Simulation summary

1. cubic AlSb [F-43m], aluminum recoil atom, PKA coordinated by 4 Sb, 144-atom supercell, 0 K, recoil direction [-1 -0.72 0.65], 11° from the direction to a bonded neighbor, impact parameter 0.5 Å with the Sb atom 2.6 Å ahead, single trajectory, PKA energy 18.8 eV: r2SCAN molecular dynamics recoil atom displacement after 37.23 fs 1.08 angstrom, recoil atom displacement after 53.48 fs 0.65 angstrom, recoil atom displacement after 80.61 fs 0.80 angstrom, recoil atom displacement after 119.95 fs 2.61 angstrom, recoil atom displacement after 182.78 fs 4.95 angstrom, recoil atom displacement after 273.4 fs 5.55 angstrom
2. BN, boron recoil atom, hexagonal BN structure, bonded to 3 N, 192-atom cell at 0 K, at r2SCAN+rVV10's lattice, kicked about 3° off [-1010], 3° from pointing at a bonded neighbour, on a line that passes 0.1 Å from the N atom 1.4 Å ahead, one trajectory after a recoil of 39.1 eV: r2SCAN molecular dynamics recoil atom displacement after 257.62 fs 0.32 angstrom
3. HfO2, recoiling O atom, monoclinic baddeleyite structure, axes a < b < c, β = 99°, bonded to 3 Hf, 192-atom cell at 0 K, kicked along [-0.48 0.21 1], 46° from pointing at a bonded neighbour, on a line that passes 1.1 Å from the O atom 2.5 Å ahead, one trajectory after a recoil of 88.7 eV: r2SCAN molecular dynamics (remark: the pseudopotentials are a few % off in the closest collision) recoil atom displacement after 27.49 fs 5.00 angstrom, recoil atom displacement after 41.47 fs 4.32 angstrom, recoil atom displacement after 61.79 fs 4.18 angstrom, recoil atom displacement after 92.92 fs 4.58 angstrom, recoil atom displacement after 138.65 fs 3.85 angstrom, recoil atom displacement after 207.67 fs 4.06 angstrom